Crystal  Symmetry  Functional  Remark  Result
CrGeWO6  P42nm  r²SCAN+U  -  mean spins with what they induce (Cr) 3 μB; mean spins with what they induce (W) 1 μB
LaPtZnGa2 intermetallic  Imm2, no. 44  DFT (r2SCAN)  -  plasma frequency 5.03 eV; rms Fermi velocity 6.65 ×10⁵ m/s; resistivity times mean free path 13.4 ×10⁻¹⁶ Ω m²; lowest plasma frequency 4.47 eV; highest plasma frequency 5.34 eV; resistivity times mean free path along best axis 11.7 ×10⁻¹⁶ Ω m²
C6H14N4O4S  C2/c, no. 15  hybrid DFT (HSE06)  -  theoretical least direct gap 6.43 eV; theoretical band gap with spin-orbit coupling 6.43 eV
SrCa2Cu intermetallic  Cmcm, no. 63  DFT (r2SCAN)  -  plasma frequency 3.39 eV; rms Fermi velocity 4.13 ×10⁵ m/s; resistivity times mean free path 19.0 ×10⁻¹⁶ Ω m²; lowest plasma frequency 2.96 eV; highest plasma frequency 3.82 eV; resistivity times mean free path along best axis 15.2 ×10⁻¹⁶ Ω m²
C4H8N3O3P  P2_1, no. 4  r²SCAN+rVV10  -  mean Bader basin volume (C) 8.8 Å³; mean Bader basin volume (H) 4.4 Å³; mean Bader basin volume (P) 3.8 Å³; mean Bader basin volume (O) 17.9 Å³; mean Bader basin volume (N) 15.2 Å³
rubidium gold vanadium selenide (Rb2AuVSe4)  Fddd, no. 70  r²SCAN+rVV10  -  mean Bader charge (Rb) 0.82 e; mean Bader charge (Au) -0.08 e; mean Bader charge (V) 1.41 e; mean Bader charge (Se) -0.74 e
ThRh2Cd intermetallic  P4/mmm, no. 123  DFT (r2SCAN)  -  electrons per atom (filled shells, Th 6d) 2.9; band centre from the Fermi level (filled shells, Th 6d) -3.77 eV; electrons per atom (filled shells, Th 5f) 0.7; band centre from the Fermi level (filled shells, Th 5f) -2.88 eV; electrons per atom (filled shells, Rh 4d) 8.4; band centre from the Fermi level (filled shells, Rh 4d) -3.10 eV
Sc3Pt2Au3 intermetallic  P-62m, no. 189  DFT (r2SCAN)  -  electrons per atom (filled shells, Sc 3d) 1.8; band centre from the Fermi level (filled shells, Sc 3d) -2.86 eV; electrons per atom (filled shells, Pt 5d) 9.0; band centre from the Fermi level (filled shells, Pt 5d) -3.73 eV; electrons per atom (filled shells, Au 5d) 9.7; band centre from the Fermi level (filled shells, Au 5d) -4.77 eV
PrNHCl  P6_3mc, no. 186  r²SCAN shifted to the HSE06 gap  4f levels left out  onset of direct absorption at 1 per μm 4.95 eV; theoretical onset above band gap 0.09 eV; onset of direct absorption at 10 per μm 5.15 eV; direct absorption at 589 nm 0.00 per μm; efficiency of an ideal solar cell 0.5 μm thick by direct absorption 0.0 %
potassium cadmium plutonium bromide (KCdPuBr6)  P-31c, no. 163  r²SCAN+rVV10  -  theoretical least direct gap 1.09 eV; theoretical band gap with spin-orbit coupling 0.94 eV
Ba2GeN2  Cmce, no. 64  DFT (r2SCAN)  -  plasma frequency 0.74 eV; rms Fermi velocity 2.81 ×10⁵ m/s; resistivity times mean free path 262 ×10⁻¹⁶ Ω m²; lowest plasma frequency 0.37 eV; highest plasma frequency 1.05 eV; resistivity times mean free path along best axis 143 ×10⁻¹⁶ Ω m²
Y2Ni2Pt5Cu intermetallic  P4/mbm, no. 127  DFT (r2SCAN)  -  electrons per atom (filled shells, Cu 3d) 9.7; band centre from the Fermi level (filled shells, Cu 3d) -2.40 eV